{"compound": "HfTiN", "space_group": "Cmmm", "system": "-2% uniaxial strain along [010]", "method": "DFT-LDA", "density of states within about 0.2 eV of the Fermi level [states/eV per atom]": 0.463}